Computed values

Task: estimate the PBE result for MoSTe (R3m).
Answer: electron effective mass m* 0.56 m_e

Q: What does PBEsol give for CaLaSn6 (P4/mmm) (+1% biaxial strain in the (110) plane)?
A: The cell volume per atom is 26.5 Å3/atom.

Q: What does PBEsol give for ScInN2 (P3m1) (biaxial ε∥ = -2%, (0001) plane)?
A: The wavenumber of the lowest-lying optical phonon at the Brillouin zone centre (negative if imaginary) is 110.6 1/cm and the mean high-frequency relative permittivity is 6.819.

Task: estimate the PBEsol result for WTa2Ge2Si4 (C2) (remark: doubtful: it includes the strain energy of another functional's geometry).
Answer: formation enthalpy -0.37 eV atom⁻¹

Q: What does LDA give for CdZnSn2Sb4 (Fmm2) (remark: doubtful: it includes the strain energy of another functional's geometry)?
A: The energy relative to the ordered I-4 structure is 3.334 meV per atom.

Q: What does PBE+D3(BJ) give for chalcopyrite zinc germanium arsenide (uniaxial [001] strain of -2%)?
A: The total energy per atom referenced to zero strain is 1.928 meV per atom and the applied uniaxial stress (σ > 0 for tension) is -1.328 GPa.

Q: What does CHGNet 0.3.0 (machine-learned potential) give for WRuO4 (Pmmm) (remark: doubtful: it relaxed to a cell whose proportions differ from the given one's by over 8%; without LO-TO splitting)?
A: The top zone-centre optical mode is 555 1/cm.

Task: estimate the PBEsol result for KBeN (Cmce).
Answer: arithmetic mean of the Voigt and Reuss shear moduli 46.13 GPa, Young's modulus (Voigt–Reuss–Hill average) 108.1 GPa, Poisson's ratio (Hill) 0.172, polycrystalline longitudinal sound velocity 6.746 km/s and polycrystalline transverse sound velocity 4.247 km/s